Simulation summary

Compound & Symmetry & Case & Functional & Remark & Result \\
\hline
monoclinic zirconium oxide & P2$_{1}$/c, no. 14 & point defect Os$_\text{Zr}$, total magnetization (μB): 2 for q = +2, 3 for q = +1 & DD-r2SCAN + one-dimensional multiphonon theory with HSE06 coupling & a lower electronic state was found; the carrier changes its orbital on the way; the host also self-traps holes; from an extrapolated curve; such values missed their lab check badly, and real capture can be far faster & direct NMP hole capture cross section, 300 K, charge state +1 7.4e-18 cm² \\
interstitial H in amorphous In-Ga-Zn oxide (In:Ga:Zn = 2:1:2) & - & charge -1, with H bonded to Zn at 1.59 Å, Zn at 1.75 Å, and 2.41 Å from the nearest O & DFT (r2SCAN) & a learned potential made the glass; this method's wavenumbers just missed their lab check & maximum harmonic vibrational wavenumber of H 1769 cm⁻¹; Bader charge of H -0.41 e \\
gaseous Ni(EtCp)2⁺ & - & cation of: bis(ethylcyclopentadienyl)nickel & ωB97M-V//ωB97X-D3(BJ) & - & spin multiplicity of the ground state 2 \\
initially clean wurtzite ZnO(10-10) surface after adsorption of 8.9 H atoms per nm² & - & 1.34 nm² slab cell & r2SCAN+rVV10 & - & mean Bader charge before modification of surface O bonded to 1 H of the added atoms -1.24 e; mean net atomic charge (Bader) after modification, surface O with 1 added H neighbours -1.26 e; mean interatomic distance, prior to modification, along the O–Zn back bonds that stay intact, for surface O binding 1 added H 1.885 Å; mean interatomic distance along intact O–Zn back bonds in the modified surface, for surface O binding 1 added H 2.043 Å \\
wurtzite indium(III) nitride & P6$_{3}$mc, no. 186 & point defect Fe$_\text{In}$ & r2SCAN with HSE06 band edges & an unsure finite-size correction; such peaks were too low in GaN; this method missed its lab check on levels & emission peak energy for radiative hole capture in charge state 0 0.33 eV \\
gas-phase DEA reaction CHF$_{2}$Br + e⁻ → CHF$_{2}$⁻ + Br & - & - & ωB97M-V//ωB97X-D3(BJ) & not checked against measurements & thermochemical reaction threshold ΔE(0 K) 2.17 eV \\
N on O's site in amorphous In-Ga-Zn oxide (In:Ga:Zn = 2:1:1) & - & at an O site originally bonded to Zn at 1.91 Å, Zn at 1.95 Å, In at 2.18 Å, In at 2.28 Å, Fermi level at the conduction band minimum, against ½N2 and ½O2 & DFT (r2SCAN) & a learned potential made the glass; not checked against measurements, and a related check on crystals missed; a single hole may be bound too weakly; one site in one model & defect formation energy, q = 0 4.65 eV \\
the fcc Ir(111) / Mo-terminated A15 Mo3Al(001) junction & - & listed from the bottom up, matched at 15:4 surface cells, strained by up to 1.5%, each crystal's close-packed rows turned from the last one's by 14° & DFT-PBEsol & the same calculation in r2SCAN missed its lab check; an idealized interface & work of adhesion of Mo$_{3}$Al on Ir 5.49 J/m^2 \\
MoP (10-13) twin boundary (WC type) & - & - & r2SCAN + Landauer transport & this method missed its lab check on pure metals' clean boundaries; may not be converged & AR 1.50 fΩ m²; average reflection probability R 52.2 %; G/A (Landauer) 0.3480 ×10¹⁵ S/m² \\
rutile TiO$_{2}$ with 6 Ti replaced by Ge in a supercell of 8 formula units & - & one SQS supercell, lattice relaxed at 0 GPa, space group Imm2, axes as in ideal rutile with a ≤ b & r2SCAN+rVV10 & this method missed its lab check; undoped rutile TiO2 comes out much too soft & soft-mode wavenumber along a 66 cm⁻¹; soft TO mode frequency for E ∥ b 66 cm⁻¹; frequency of the soft mode polarized along c 432 cm⁻¹; soft-mode fraction of the ionic dielectric constant along a 0.49; fractional soft-mode contribution to ε$_{ion}$ along b 0.49; soft-mode fraction of the ionic dielectric tensor component ε$_{ion}$,cc 0.87 \\
the aqueous equilibrium [TaF3(OH)2(H2O)] ⇌ [TaOF3(OH)(H2O)]⁻ + H⁺ & - & - & ωB97M-V/SMD//B3LYP-D4 with 12 explicit outer waters & this method missed its lab check; the method's mean absolute error on like measurements is 1.6 log units & −log K$_{a}$ at 25 °C 0.3; ΔG°_rxn(25 °C) 1.6 kJ mol⁻¹ \\
IGZO & R3m, no. 160 & point defect Ir$_\text{Ga}$ & hybrid DFT (HSE06) & spin-orbit coupling matters here, and is left out; less sure for a partly filled d or f shell; the host's gap may be too narrow & double donor level (2+/1+) above E$_{v}$ 0.78 eV; double donor level (2+/1+) below E$_{c}$ 2.26 eV; donor level (1+/0) above E$_{v}$ 1.80 eV; donor level (1+/0) below E$_{c}$ 1.23 eV \\